Computed values

Within r2SCAN+rVV10, the Cr (100)/Ni3Se2 (10-11) interface is found to have an ideal work of separation of 2.42 J/m^2, a shortest nearest-neighbor distance across the interface of 2.45 Å and a contact potential difference V_CPD of -0.79 eV.
Fd-3m LaPt2(100) on Fd-3m LaMg2(100) was studied in r2SCAN+rVV10, where its ideal work of separation equals 2.68 J/m^2, its shortest nearest-neighbor distance across the interface equals 2.60 Å and its contact potential difference V_CPD equals 1.09 eV.
the Sb2Se3 (100)/InGaP2 (100) [zincblende (110)] interface was studied in r2SCAN+rVV10, where its ideal work of separation equals 0.40 J/m^2, its shortest nearest-neighbor distance across the interface equals 2.81 Å and its dipole potential step across the interface equals -0.31 eV.
Within r2SCAN+rVV10, Zn(0001) on SrVO3(110) (cubic perovskite structure) is found to have an ideal work of separation of 0.63 J/m^2, an adhesion work (no more than twice the surface energy of the metal) of 0.63 J/m^2, a contact angle (CA) of 84 deg and an interface distance d_int of 2.35 Å.
Within r2SCAN+rVV10, the Ba3SiO5 (110)/CaNb2O6 (100) interface is found to have an ideal work of separation of 1.97 J/m^2, a shortest nearest-neighbor distance across the interface of 2.29 Å and a dipole potential step across the interface of 0.77 eV.
the LaS (100)/Y2SiO5 (10-1) interface was studied in r2SCAN+rVV10 (remark: this method failed a lab check: work of separation), where its ideal work of separation equals 0.76 J/m^2.
Within r2SCAN+rVV10, the VN (100)/tetragonal YSi2 (001) interface is found to have an ideal work of separation of 1.39 J/m^2, a shortest nearest-neighbor distance across the interface of 2.06 Å and a contact potential difference V_CPD of -0.69 eV.
Im-3m V(110) on R-3m BaNiF6(11-20) was studied in r2SCAN+rVV10 (remark: this method failed a lab check: work of separation), where its ideal work of separation equals 4.33 J/m^2.